Computed values

formula, case, theory, remark, result
"bare α-quartz SiO2(0001), closed by siloxane bridges", "reaction Sn(NMe2)4 → Sn(NMe2)3* + NMe2* (dissociative adsorption), 1.44 nm² cell", ωB97M-V//r²SCAN+rVV10, r2SCAN+rVV10 missed its lab check on barriers; another bond may react more easily; may be largely strain, reverse activation energy 0.03 eV
a-InGaZnO4 surface at a coverage of 6.9 OH/nm², "band of the O-H stretch of OH bonded to Al and In (one mode per cell) at the reacting site after the step O-H* + AlMe3 → O-AlMe2* + CH4, 1.2 nm² cell", rev-vdW-DF2, "one small patch, and a learned potential made the glass; the product may have lower forms", ⟨d⟩ of the stretching bonds 0.971 Å
interstitial F at the coincidence interface of Al3Sc(111) with Si-terminated 3C-SiC(111), "one solute atom per 1.16 nm², matched at 4:13 surface cells, rotated by 13.9°, SiC strained by 4.1% and 4.1%", RPBE, "the same calculation in r2SCAN missed its lab check; an idealized interface, with no sites tried inside the SiC; the conductor would break within itself first", "ΔW_sep per solute atom (Rice-Wang), solute on the Al3Sc fracture surface, negative for embrittlement -1.58 eV"
amorphous oxide of In and Zn in the atomic ratio 1:1, "O atom (bonded to 2 In and 2 Zn; to 1 In and 2 Zn without the defect; 3.69 Å from the defect) at interstitial H (charge +1; as a hydroxyl; nearest metals In at 2.6 Å, Zn at 2.6 Å, In at 2.6 Å, In at 2.7 Å and In at 3.2 Å)", r2SCAN, "not checked against measurements; a learned potential made the glass; without the cell's charged background, about 0.2 eV higher per unit of positive charge; with the core hole its sign may differ", "initial-state O 1s core-level shift (CLS) from the mean O binding energy in the defect-free film 0.03 eV; O 1s BE shift (initial state only, same atom, defective minus pristine) 0.83 eV"